Calculated properties

Formula	Functional	Energy change from the start [eV]
Si: silicon with 3 O added and 1 Si removed, structure 2c5e99	PBEsol	-0.46
HfO2: monoclinic HfO2 with 2 N and 1 Si added, and 1 Hf and 1 O removed, structure 5d3e6c	PBEsol	-1.06